Q: What does DD-PBE0 on HSE06 geometries give for the (Si$_{\mathrm{Al}}$ + Va$_{\mathrm{Al}}$) complex in wurtzite aluminium nitride (charge 0, spin 1, about C1 symmetry, nucleus: N with 3 Al at 1.87 to 1.89 Å, with the most spin)?
A: The ¹⁴N isotropic hyperfine coupling constant is 14.5 MHz, the dipolar hyperfine coupling T of ¹⁴N (A∥ = A$_{iso}$ + 2T) is 18.2 MHz, the C$_{Q}$(¹⁴N) is 5.38 MHz and the net spin within the atom's Voronoi cell is 0.806 electrons.

Q: What does HSE06 give for a Co$_{\mathrm{B}}$ center in c-boron nitride (charge +1, spin 1/2, about Cs symmetry, nucleus: N with 3 B at 1.52 to 1.57 Å and 1 Co at 1.74 Å, 1.74 Å from the atom with the most spin)?
A: The ¹⁴N isotropic hyperfine coupling constant is 8.66 MHz, the dipolar hyperfine coupling T of ¹⁴N (A∥ = A$_{iso}$ + 2T) is 6.77 MHz, the C$_{Q}$(¹⁴N) is -0.76 MHz, the EFG asymmetry parameter η is 0.86, the net spin within the atom's Voronoi cell is 0.088 electrons and the site-projected net spin of s character (PAW sphere) is 0.004 electrons.